DFT results

Q: What does r²SCAN give for a neutral magnesium monovacancy (14-fold site) in Mg3Pd4Sb [R-3m] (32-atom supercell)?
A: The density of states within about 0.4 eV of the Fermi energy is 0.331 states/eV per atom.

Q: What does HISS give for PbS5Sn4 [I4]?
A: The calculated minimum direct band gap is 0.583 eV and the harmonic average of the effective mass of holes over crystal directions is 0.230 mₑ.

Q: What does TASK give for a molybdenum-on-chromium substitution (site 3 of 3) in Ba5Cr5O14 [P-3m1] (on 1 of 5 sublattice sites) (remark: not the ground state; doubtful: the run may have ended in a false, metastable or unconverged electronic or spin state)?
A: The total spin magnetic moment of the cell is 12 μB.

Task: estimate the PBEsol result for Nb3Ni2Si4Ta [Cm].
Answer: enthalpy of formation -0.78 eV per atom

Task: estimate the LDA result for GaAl3P2As2 [Amm2].
Answer: calculated largest energy gap near the Fermi level 1.141 eV and calculated E_LUMO − E_HOMO 1.141 eV

Task: estimate the r²SCAN result for Cu2SnTe3 [Cm].
Answer: unit cell dimension a 7.484 Å, b-axis lattice constant 12.98 Å, lattice constant c 4.363 Å, mass per unit volume 6.059 g cm⁻³, average nearest-neighbor distance ⟨dNN⟩ 2.610 Å and average bond length from Sn to its 4 closest atoms 2.826 Å
Measurements on Cu2SnTe3 (cubic, F-43m) find a density of 6.28 g/cm³ (calculated from X-ray cell).

Task: estimate the HSE06 result for the (110) surface of Mg3ZnAl [C2/m] (8.3 Å film).
Answer: workfunction 3.52 eV

Q: What does HSE06 give for a (010)-oriented surface of double perovskite In2MnNiO6 (d_slab = 10.6 Å)?
A: The calculated bandgap is 2.68 eV.

Q: What does PBEsol give for AuNiSn4 [P4/mmm]?
A: The density of states within about 0.4 eV of the Fermi energy is 0.456 states/eV per atom, the G_Hill is 15.68 GPa, the VRH-averaged elastic modulus E is 44.35 GPa, the elastic constant C11 is 116.5 GPa, the elastic constant C12 is 77.80 GPa and the elastic constant C13 is 62.67 GPa.

Task: estimate the HSE06 result for AgGa5In [P4/mmm].
Answer: density of states within about 0.4 eV of the Fermi energy 0.325 states/eV per atom

Q: What does r²SCAN give for Ge substituting for Te in stannite Cu2CdSiTe4 [I-42m] (12.5% Ge)?
A: The unit cell dimension a is 6.084 Å, the lattice constant c is 11.77 Å, the average nearest-neighbor distance at the 4-coordinate dopant site is 2.444 Å and the volume change per atom is -2.744 %.

Q: What does PET-OMat-S (machine-learned potential) give for an indium-on-aluminum substitution (next to 6 Al, 3 Cu and 3 W) in Al8Cu2MoW [P312] (on 1 of 24 sublattice sites)?
A: The substitutional energy is 1.06 eV.